DFT results

We ran r²SCAN on PaYSr₂N₄ [P2/m] and found that its field gradient Vzz (Y) is 6.27 ×10²¹ V/m², its field gradient's asymmetry (Y) is 0.64, its field gradient Vzz (Pa) is 38.3 ×10²¹ V/m² and its field gradient's asymmetry (Pa) is 0.05.
When SnCu₄Mg [F-43m] is calculated with r²SCAN, the mean Bader charge (Mg) is 1.62 e, the mean Bader charge (Cu) is -0.36 e and the mean Bader charge (Sn) is -0.19 e.